DFT results

Si dangling bond (backed by two Si and one O) near the interface of SiO2 on Si(001) (model 3), 0.7 Å into the Si from interface 2, total charge 0, reaction: Si• + H2 → Si-H + H by HSE06 hybrid DFT (remark: one path at one site in one model; the released atom ends up bonded, not free; this method missed its lab check) => initial-state energy, E$_{IS}$, with the lone neutral dangling bond and H$_{2}$ in the gas phase as the energy zero 0.59 eV, energy at the top of the minimum-energy path relative to the unreacted neutral dangling bond and isolated H$_{2}$ 1.07 eV, final-state energy relative to the isolated neutral dangling bond and gas-phase H$_{2}$ 0.58 eV, reaction energy for infinitely separated reactants and products 1.20 eV
a Si dangling bond (backed by two C and one N) near the interface of nitrided SiO2 on 4H-SiC(11-20), 0.6 Å into the 4H-SiC from interface 1, total charge 0, reaction: Si• + H2 → Si-H + H by HSE06 hybrid DFT (remark: one path at one site in one model; this method missed its lab check) => initial-state energy, E$_{IS}$, with the lone neutral dangling bond and H$_{2}$ in the gas phase as the energy zero 0.22 eV, energy at the top of the minimum-energy path relative to the unreacted neutral dangling bond and isolated H$_{2}$ 0.79 eV, final-state energy relative to the isolated neutral dangling bond and gas-phase H$_{2}$ 0.76 eV, reaction energy for infinitely separated reactants and products 0.59 eV
interfacial Ge dangling bond (Si₂Ge back-bonds) at SiO$_{2}$ on unstrained Si$_{0.75}$Ge$_{0.25}$(001), 1.4 Å into the Si0.75Ge0.25 from interface 1, total charge 0, reaction: Ge• + H2 → Ge-H + H by RPBE (remark: one path at one site in one model; the released atom ends up bonded, not free; the reactants have a lower arrangement; the same calculation in HSE06 missed its lab check) => initial-state energy, E$_{IS}$, with the lone neutral dangling bond and H$_{2}$ in the gas phase as the energy zero 0.65 eV